First-principles data

harmonic transition-state theory on optB88-vdW//rev-vdW-DF2 predicts that the elementary step C2H6* + * → C2H5* + H* on Ru(10-11) (remark: the same calculation in rev-vdW-DF2 missed its lab check on barriers) has a log10 of the forward rate constant in s⁻¹ (200 °C) of 6.9, a log10 of the forward rate constant in s⁻¹ (300 °C) of 7.7, a log10 of the forward rate constant in s⁻¹ (400 °C) of 8.4, a log10 of the backward rate constant in s⁻¹ (300 °C, per site at unit coverages) of 5.2 and a log10 of the reaction probability per collision from the gas (300 °C) of -3.4. harmonic transition-state theory on r²SCAN+rVV10//rev-vdW-DF2 predicts that the elementary step CH3N(CH2)CH2* + * → CH3N(CH)CH2* + H* on Mo(110) (remark: the same calculation in rev-vdW-DF2 missed its lab check on barriers) has a log10 of the forward rate constant in s⁻¹ (200 °C) of 7.3, a log10 of the forward rate constant in s⁻¹ (300 °C) of 8.3, a log10 of the forward rate constant in s⁻¹ (400 °C) of 9.1 and a log10 of the backward rate constant in s⁻¹ (300 °C, per site at unit coverages) of 3.6.